Simulation summary

According to r2SCAN, a defect pair of Hf-site Si and O-site C in hafnium oxide (HfO2) in Pca2_1, orthorhombic (global-minimum configuration found for each charge state) (remark: not checked against measurements) has a lowest principal value of the elastic dipole tensor for q = -2, EF = E_VBM (positive = expansive) of -5.8 eV, a middle of the three eigenvalues of the elastic dipole P, charge state q = -2, Fermi level pinned at the VBM, P > 0 for expansion of 9.4 eV and a maximum eigenvalue of the elastic dipole tensor Pij for q = -2 and EF = E_VBM (positive = expansive) of 16.5 eV.
At the r2SCAN level, a substitutional Mg impurity in silicon (Si) (global-minimum configuration found for each charge state) shows a lowest principal value of the elastic dipole tensor for q = -1, EF = E_VBM (positive = expansive) of 2.1 eV, a middle of the three eigenvalues of the elastic dipole P, charge state q = -1, Fermi level pinned at the VBM, P > 0 for expansion of 9.0 eV and a maximum eigenvalue of the elastic dipole tensor Pij for q = -1 and EF = E_VBM (positive = expansive) of 9.0 eV.
According to HSE06, a defect pair of Al-site Si and Al-site B in aluminum nitride (AlN) (global-minimum configuration found for each charge state) (remark: not checked against measurements) has a lowest principal value of the elastic dipole tensor for q = +1, EF = E_VBM (positive = expansive) of -21.1 eV, a middle of the three eigenvalues of the elastic dipole P, charge state q = +1, Fermi level pinned at the VBM, P > 0 for expansion of -14.7 eV and a maximum eigenvalue of the elastic dipole tensor Pij for q = +1 and EF = E_VBM (positive = expansive) of -7.2 eV.
According to r2SCAN, P on C's site next to interstitial F in 4H-SiC in P63mc (in its lowest form at each charge) (remark: not checked against measurements) has a P_min (q = 0), lowest principal value of the elastic dipole tensor Pij (P > 0 for expansion) of 27.1 eV, a P2 (q = 0), elastic dipole tensor eigenvalue with P1 ≤ P2 ≤ P3 (positive for expansion) of 28.7 eV and a P1 in the 0 charge state (elastic dipole principal values ordered P1 ≥ P2 ≥ P3, positive for dilatation of the crystal) of 29.8 eV.